Calculated properties

When Ga3CuAs2Te2 (P-4m2, no. 115) (pair: Cu Ga) is calculated with PET-MAD, in a cluster expansion on structures that the potential relaxed and DFT didn't (remark: or higher), the temperature for complete loss of chemical long-range order from an MLIP cluster expansion (CE) is 4000 K.

When Cu2Pd3Ba (P6/mmm, no. 191) (pair: Cu Pd) is calculated with PET-MAD, in a cluster expansion on structures that the potential relaxed and DFT didn't (remark: or higher), the temperature for complete loss of chemical long-range order from an MLIP cluster expansion (CE) is 4000 K.

When Sn4AuRh2 (R-3m, no. 166) (pair: Au Rh) is calculated with PET-MAD, in a cluster expansion on structures that the potential relaxed and DFT didn't (remark: or higher), the temperature for complete loss of chemical long-range order from an MLIP cluster expansion (CE) is 4000 K.

We ran PET-MAD, in a cluster expansion on structures that the potential relaxed and DFT didn't on BiCaBa (I4/mmm, no. 139) (pair: Ba Ca) (remark: or higher) and found that its temperature for complete loss of chemical long-range order from an MLIP cluster expansion (CE) is 4000 K.